Computed values

Q: What does PBEsol give for AlB2-type VB2 (-0.75% [11-20] uniaxial strain)?
A: The density of states N(E) averaged over approximately EF ± 0.2 eV is 0.391 states/eV per atom, the average vF is 5.040 10⁵ m/s, the direction-averaged ωp is 6.215 eV, the (ρλ)_avg over directions is 6.967 10⁻¹⁶ Ω m², the E(ε) − E(0) is 0.863 meV per atom and the axial stress under uniaxial loading (tensile positive) is -4.988 GPa.

Q: What does PBEsol give for Au?
A: The density of states N(E) averaged over approximately EF ± 0.2 eV is 0.284 states/eV per atom, the average vF is 13.36 10⁵ m/s, the modulus of rigidity (Hill average) is 23.87 GPa, the Young's modulus (Voigt–Reuss–Hill average) is 68.51 GPa, the elastic modulus C11 is 192.8 GPa and the elastic modulus C12 is 166.1 GPa.
Experiment gives Au (Fm-3m) a shear modulus of 28 GPa (fcc, 293 K), a Young's modulus of 77 GPa (298 K, commercial purity), a C11 of 192.9 GPa (fcc, single crystal, 298 K, adiabatic) and a C12 of 163.8 GPa (fcc, single crystal, 298 K).

Q: What does r2SCAN give for TaP (P6_3/mmc, No. 194) (in the VP lattice)?
A: The density of states N(E) averaged over approximately EF ± 0.2 eV is 0.315 states/eV per atom, the direction-averaged ωp is 4.488 eV, the ħω_p,ab is 4.389 eV, the intraband plasma frequency ωp (E ∥ c) is 4.681 eV, the (ρλ)_avg over directions is 14.45 10⁻¹⁶ Ω m² and the product of resistivity and electron mean free path in the ab plane is 14.97 10⁻¹⁶ Ω m².

Q: What does r2SCAN give for fluorite-type LuH2 (Fm-3m, No. 225)?
A: The density of states N(E) averaged over approximately EF ± 0.2 eV is 0.181 states/eV per atom, the average vF is 7.694 10⁵ m/s, the direction-averaged ωp is 5.266 eV and the (ρλ)_avg over directions is 13.93 10⁻¹⁶ Ω m².